Computed values

With r2SCAN+rVV10, we obtain for the reaction O-HfCl3* + H2O2 → O-HfCl2(OOH)* + HCl (co-reactant's ligand exchange; following O-H* + HfCl4 → O-HfCl3* + HCl; the grafted Hf is bonded to one O and one OH of the surface) on α-cristobalite SiO2(101) with 4.9 single silanols per nm² (1.63 nm² cell) (remark: this method missed its lab check on barriers) a transition-state energy relative to the adsorbed state of 0.89 eV, a saddle-point energy relative to the separated reactants of -0.14 eV, a reverse barrier from the adsorbed products of 0.04 eV and an overall kinetic barrier for reaction and desorption (largest cumulative climb between any state and a later one) of 1.02 eV.

Calculations on the reaction C4H10O3P* → C4H10O2P* + O* at a full inhibitor layer of butylphosphonic acid (bound by BuPO3H2 → PC4H10O3* + H*; 3.8 per nm²) on bare C54-TiSi2(001) (1.57 nm² cell) with RPBE//r2SCAN+rVV10 (remark: r2SCAN+rVV10 missed its lab check on layers' densities and losses; a higher saddle may lie on the way; the slab has a lower form) yield a barrier height of 1.33 eV.

With rev-vdW-DF2//r2SCAN+rVV10, we obtain for the reaction Ge (adatom) + In (top layer) → Ge (top layer) + In (adatom) (an adatom's exchange into the top layer) on InN(10-10) surface without adsorbates (A = 1.61 nm² per surface cell) (remark: not checked against measurements) a forward activation energy of 0.63 eV and a ΔE‡_rev of 1.74 eV.

Calculations on the ligand transfer O* + NbF5 → O-NbF4* + F*, which hands F to a top Hf atom (originally bonded to 5 O) on clean amorphous HfO2 surface (surface area of 1.19 nm² per cell) with r2SCAN+rVV10 (remark: not checked against measurements; a higher saddle may lie on the way; a ligand has nearly transferred in the adsorbed state; one patch of a glass that a learned potential made) yield a ΔE‡ relative to the adsorbed state of 0.25 eV.

With HSE06-D3(BJ)//r2SCAN+rVV10, we obtain for the reaction OH* + Si(nBu)(OH)3 → C4H11O3Si* + H2O (Si(nBu)(OH)3 = butyltrihydroxysilane) on amorphous Al2O3 with 7.2 OH per nm² (1.11 nm² cell) (remark: r2SCAN+rVV10 missed its lab check on barriers; one patch of a glass that a learned potential made; the slab has a lower form) a ΔE‡ (from the adsorbed state) of 0.56 eV and an E_TS − E(separated reactants) of -1.49 eV.

Calculations on the etch step (*Ge)(*Si)SiCl2 + HCl(g) → (*Si)SiCl3 + *GeH (HCl breaking the Si-Ge back bond; once the site has reacted with 1 Cl2; Ge in place of one of the site's Si neighbours) on (2×1) Si(100) with Cl on every dimer atom, one each (surface area of 1.18 nm² per cell) with HSE06-D3(BJ)//r2SCAN+rVV10 (remark: r2SCAN+rVV10 missed its lab check on barriers; includes the strain of a crowded layer) yield a ΔE‡ relative to the adsorbed state of 1.48 eV, a transition-state energy vs. reactants at infinite separation of 1.34 eV, an activation barrier in the reverse direction of 2.20 eV and a largest cumulative energy rise between any state and a later one on the reaction pathway of 1.48 eV.

With RPBE//r2SCAN+rVV10, we obtain for the reaction C2H2(g) → C2H2* (addition to dangling bonds; one C atom bonds to each site) at the two atoms of one dimer (bare Ge and bare Ge) on otherwise Cl-terminated Si(001)-(2×1) (A = 2.36 nm² per surface cell) (remark: r2SCAN+rVV10 missed its lab check on barriers) a transition-state energy relative to the adsorbed state of 0.15 eV, a saddle-point energy relative to the separated reactants of 0.06 eV and a ΔE‡_rev of 1.52 eV.

With rev-vdW-DF2//r2SCAN+rVV10, we obtain for the etch step (*Ge)2(*GeBr)GeBr → (*Ge)2GeBr2 + *Ge (Br moving from its neighbour; once the site has reacted with 1 Br2) on adsorbate-free Ge(100)-p(2×2), buckled dimers (surface area of 1.28 nm² per cell) (remark: r2SCAN+rVV10 missed its lab check on barriers; other bonds change too; the saddle covers only part of the step; the saddle may be that of another motion) a barrier height of 0.67 eV.

With r2SCAN+rVV10, we obtain for the etch step *Ti + *OH + HCl(g) + H2O(g) → *Ti-Cl + H2O(g) + H2O(g) (HCl turning OH into H2O, with H2O as the proton's relay) on hydroxylated anatase TiO2(001), with 4.7 terminal OH per nm² (1.28 nm² cell) (remark: not checked against measurements; a barrierless path may exist; a higher saddle may lie on the way; the saddle covers only a later part of the step) an E_a from the initial state of the path of 0.12 eV, a transition-state energy vs. reactants at infinite separation of -1.14 eV and an overall barrier height with desorption, max(E_j − E_i) for state j after state i of 1.55 eV.

Calculations on the reaction C3H9Si* + H2O → C3H10OSi + H* at a full inhibitor layer of chlorotrimethylsilane (bound by SiMe3Cl → SiC3H9* + Cl*; 2.0 per nm²) on clean (110) facet of W (A = 1.48 nm² per cell) with rev-vdW-DF2//r2SCAN+rVV10 (remark: r2SCAN+rVV10 missed its lab check on layers' densities and losses; a higher saddle may lie on the way; includes a rearrangement of the surface) yield a ΔE‡ (from the adsorbed state) of 0.67 eV.

With RPBE//r2SCAN+rVV10, we obtain for the reaction Co(CO)3(NO) → Co(CO)2(NO)* + CO* on clean (111) facet of Cu (A = 0.88 nm² per cell) (remark: r2SCAN+rVV10 missed its lab check on barriers) a ΔE‡ (from the adsorbed state) of -0.20 eV and an E_TS − E(separated reactants) of 0.95 eV.

With ωB97M-V//r2SCAN+rVV10, we obtain for the reaction N-H* + SiMe3(NMe2) → N-SiMe3* + HNMe2 (SiMe3(NMe2) = (dimethylamino)trimethylsilane) on a-Si3N4 with 4.3 NH2/nm² and 4.3 NH/nm² (A = 1.16 nm² per cell) (remark: r2SCAN+rVV10 missed its lab check on barriers; its edge-sharing tetrahedra may be unusually reactive; one patch of a glass that a learned potential made; the slab has a lower form) a ΔE‡ (from the adsorbed state) of 1.45 eV and an E_TS − E(separated reactants) of 0.66 eV.

Calculations on the reaction Hthd → thd* + H* (by O-H scission; Hthd = 2,2,6,6-tetramethyl-3,5-heptanedione (enol)) on clean (0001) facet of Ru (A = 1.57 nm² per cell) with optB88-vdW//r2SCAN+rVV10 (remark: r2SCAN+rVV10 missed its lab check on barriers) yield a ΔE‡ (from the adsorbed state) of 0.76 eV and an E_TS − E(separated reactants) of -1.09 eV.

With rev-vdW-DF2//r2SCAN+rVV10, we obtain for the reaction [C6H5N]H* + MoO2Cl2 → [C6H5N]MoO2Cl* + HCl at a full inhibitor layer of aniline (bound by aniline → C6H6N* + ½ H2; 2.6 per nm²) on clean (110) facet of Mo (A = 1.54 nm² per cell) (remark: not checked against measurements; the adsorbed precursor is ionized, so this holds only at about one per cell) a ΔE‡ (from the adsorbed state) of 1.59 eV.

Calculations on the reaction AlCl3(g) + H* → AlCl2* + HCl(g) (exchange with a surface group; the molecule's Cl atom bonds to the surface group's H atom, and the rest of the molecule stays on the surface) at a surface Ga atom on GaN (0001) face covered with adsorbed hydrogen (0.75 ML H coverage, 1.05 nm² surface cell) with HSE06-D3(BJ)//r2SCAN+rVV10 (remark: not checked against measurements) yield an E_a from an intermediate of 1.33 eV, a saddle-point energy relative to the separated reactants of -0.94 eV, an E_a,rev (from an intermediate) of 1.05 eV and an overall kinetic barrier for reaction and desorption (largest cumulative climb between any state and a later one) of 1.99 eV.

With rev-vdW-DF2//r2SCAN+rVV10, we obtain for the reaction H2 → H* + H* on wurtzite CoO(0001) with 5.7 bridging OH per nm² (a model of cobalt's native oxide) (1.40 nm² cell) (remark: r2SCAN+rVV10 missed its lab check on barriers; this method nearly closes the oxide's gap) a ΔE‡ (from the adsorbed state) of 0.32 eV and an E_TS − E(separated reactants) of 0.27 eV.

With rev-vdW-DF2//r2SCAN+rVV10, we obtain for the reaction H2 → H* + H* on OH-terminated a-WO3 (4.1 OH/nm²) as a model for tungsten native oxide (A = 1.46 nm² per cell) (remark: r2SCAN+rVV10 missed its lab check on barriers; one patch of a glass that a learned potential made) a ΔE‡ (from the adsorbed state) of 1.74 eV and an E_TS − E(separated reactants) of 1.65 eV.

Calculations on the reaction N-H* + PCl3 → N-PCl2* + HCl on amorphous Si2N2O substrate exposing 1.7 NH2, 3.4 OH and 3.4 NH sites per square nanometer (A = 1.18 nm² per cell) with ωB97M-V//r2SCAN+rVV10 (remark: r2SCAN+rVV10 missed its lab check on barriers; its edge-sharing tetrahedra may be unusually reactive; one patch of a glass that a learned potential made; the saddle covers only part of the step; the slab has a lower form) yield a ΔE‡ (from the adsorbed state) of 1.10 eV and an E_TS − E(separated reactants) of 0.52 eV.

With rev-vdW-DF2//r2SCAN+rVV10, we obtain for the reaction N-AlMe(OiPr)* + NH3 + NH3 → N-Al(NH2)(OiPr)* + CH4 + NH3 (co-reactant's ligand exchange; following N-H* + AlMe2(OiPr) → N-AlMe(OiPr)* + CH4; the grafted Al is bonded to one N and one NH2 of the surface) on AlN(10-10) with NH2 on every surface Al and H on every surface N, one per atom (A = 0.93 nm² per surface cell) (remark: r2SCAN+rVV10 missed its lab check on barriers; a higher saddle may lie on the way; the saddle covers only a later part of the step) a transition-state energy relative to the adsorbed state of 2.20 eV, a saddle-point energy relative to the separated reactants of 1.40 eV, a reverse barrier from the adsorbed products of 2.31 eV and an overall kinetic barrier for reaction and desorption (largest cumulative climb between any state and a later one) of 2.20 eV.

Calculations on the reaction N-H* + MoO2Cl2 → N-MoO2Cl* + HCl on TiN(111), with a full layer of NH in the places of the next N (0.93 nm² cell) with rev-vdW-DF2//r2SCAN+rVV10 (remark: r2SCAN+rVV10 missed its lab check on barriers; crowded by its periodic images; the adsorbed molecule is an ion) yield a ΔE‡ (from the adsorbed state) of 1.17 eV.